## Sb4Se3Te3 (#12)
PET-OMat-S+D3(BJ) (machine-learned potential) results
formation energy per atom: -0.2 eV atom⁻¹

## MgZnO2 (#123), (1 1 0) facet, 17.0 Å thin film
DFT (r2SCAN) results
electron affinity χ: 2.6 eV